First-principles data

compound	space group	system	method	result
SrHOBr	P63mc	-	HSE06	theoretical minimum direct energy gap 5.709 eV
Hg3Cd2S3Se2	Imm2	(001) in-plane biaxial strain of +2.4%, no out-of-plane cell relaxation	PBEsol	average of the two in-plane principal stresses (tension taken as positive) 2.573 GPa
barium gallate	Fd-3m	-	r²SCAN	volume 13.4 Å³ per atom
Ga4NP2As	I-42m	+5.4% [110]/[001] shear strain	PET-OMAD-S+D3(BJ) (machine-learned potential)	lowest Γ-point phonon frequency excluding acoustic modes (imaginary reported as negative) 91.68 1/cm